Calculated properties

Li4GaSbO6 (C2) by r2SCAN → magnetic moment 0.0 μB per atom
Nd3Cu4Si4 (Immm) by r2SCAN → phonon-limited resistivity at 300 K along the best direction 23.78 μΩ cm
In2TeSe2 (I41md) by r2SCAN+rVV10 → shear modulus 12 GPa, Young's modulus 29 GPa
PbNd2Si2Se8 (Cc) by r2SCAN+rVV10 (remark: 4f moments left out) → magnetic moment 0.0 μB per atom